Simulation summary

When one NH3 molecule on free-standing graphene with a ten-atom hole (two fused rings) whose 8 rim atoms each carry one H (at the transition state for passing through) is calculated with r2SCAN+rVV10, the widening of the opening (mean in-plane move of the nearest H atoms away from the guest) is 0.14 Å and the widening of the opening (mean in-plane move of the nearest C atoms away from the guest) is 0.06 Å.
When one CH4 molecule on isolated monolayer h-BN perforated by a ten-atom, two-ring pore with 8 edge atoms each passivated by one H (at the top of the barrier to passing through, sides of the relaxed defect inequivalent, one called upper) is calculated with r2SCAN+rVV10, the widening of the opening (mean in-plane move of the nearest H atoms away from the guest) is 0.11 Å and the widening of the opening (mean in-plane move of the nearest B atoms away from the guest) is 0.12 Å.